{"formula": "SnGeSi4", "sg": "P3m1", "case": "+0.8% uniaxial strain along [0001]", "xc": "DFT-r2SCAN", "density of states within about 0.4 eV of the Fermi energy [states/eV per atom]": 0.072, "strain energy [meV per atom]": 0.751, "axial stress under uniaxial loading (tensile positive) [GPa]": 1.294}
{"formula": "Ta2WN3", "sg": "R32", "xc": "TPSS", "density of states within about 0.4 eV of the Fermi energy [states/eV per atom]": 0.355, "formation energy referenced to the P-6m2 phases of WN and TaN [meV per atom]": -11.27}
{"formula": "Sr4Sc4In3Ga", "sg": "I4mm", "case": "-1% uniaxial strain along [110]", "xc": "DFT (LDA)", "density of states within about 0.4 eV of the Fermi energy [states/eV per atom]": 0.815}
{"formula": "Nb4C2SeSTe2", "sg": "Cm", "xc": "vdW-DF2", "density of states within about 0.4 eV of the Fermi energy [states/eV per atom]": 0.323, "formation energy referenced to the P3m1 phases of Nb2CSTe and Nb2CSeTe [meV per atom]": 0.211}
{"formula": "hexagonal MgB2", "xc": "WC", "density of states within about 0.4 eV of the Fermi energy [states/eV per atom]": 0.229}
{"formula": "WNbS2Te2", "sg": "Cm", "xc": "HISS+SOC", "density of states within about 0.4 eV of the Fermi energy [states/eV per atom]": 0.278}
{"formula": "ZrTi", "sg": "P-3m1", "case": "4 + 4 superlattice", "xc": "DFT-HSE06", "density of states within about 0.4 eV of the Fermi energy [states/eV per atom]": 0.776}
{"formula": "Cd2SnHgS2Te2", "sg": "Cm", "xc": "BEEF-vdW", "density of states within about 0.4 eV of the Fermi energy [states/eV per atom]": 0.146}
{"formula": "Mg2NbO3", "sg": "Immm", "case": "on the lattice of Mg2VO3", "xc": "LAK", "density of states within about 0.4 eV of the Fermi energy [states/eV per atom]": 0.328}
{"formula": "Y3Hf2ZrP6", "sg": "C2/m", "xc": "BEEF-vdW", "density of states within about 0.4 eV of the Fermi energy [states/eV per atom]": 0.361, "formation energy referenced to the R-3m phases of YHfP2 and YZrP2 [meV per atom]": -0.411}
{"formula": "Y2Ag4GaSi3", "sg": "Amm2", "xc": "HSEsol", "density of states within about 0.4 eV of the Fermi energy [states/eV per atom]": 0.221, "formation energy referenced to the I4/mmm phases of YAg2Si2 and YAg2Ga2 [meV per atom]": -9.685}
{"formula": "SnTiTe4", "sg": "P2/m", "xc": "HSE06+D3(BJ)", "density of states within about 0.4 eV of the Fermi energy [states/eV per atom]": 0.347}
{"formula": "TiMoGeC3", "sg": "P3m1", "case": "+0.8% biaxial strain in the (0001) plane", "xc": "DFT (LDA)", "density of states within about 0.4 eV of the Fermi energy [states/eV per atom]": 0.199}
{"formula": "LuSiS", "sg": "P4/nmm", "xc": "r2SCAN+SOC", "density of states within about 0.4 eV of the Fermi energy [states/eV per atom]": 0.233}
{"formula": "ZrTi2CdIn2", "sg": "I4/mmm", "case": "on the lattice of ZrTi2ZnIn2", "xc": "DFT-r2SCAN", "density of states within about 0.4 eV of the Fermi energy [states/eV per atom]": 0.787}
{"formula": "Sc2Nb2O7", "sg": "C2/m", "xc": "DFT-PBEsol", "density of states within about 0.4 eV of the Fermi energy [states/eV per atom]": 0.279, "GH [GPa]": 48.20, "isotropic Young's modulus in the Voigt–Reuss–Hill (VRH) scheme [GPa]": 129.2, "maximum zone-centre vibrational frequency of the computational cell [cm-1]": 760.6, "VRH Poisson's ratio": 0.340, "longitudinal wave speed cL in a polycrystal [km s⁻¹]": 6.793}